Computed values

According to PBE0-D3(BJ)//ωB97X-D3(BJ), the gas-phase dissociation CuCp(PF3) → CuCp + PF3 (remark: not checked against measurements) has a bond dissociation energy at 0 K of 1.94 eV.
At the ωB97M-V//ωB97X-D3(BJ) level, the vapor-phase elimination of atomic Cl from AlCl2(NiPr2) to give AlCl(NiPr2) (remark: not checked against measurements) shows a bond dissociation energy at 0 K of 5.21 eV.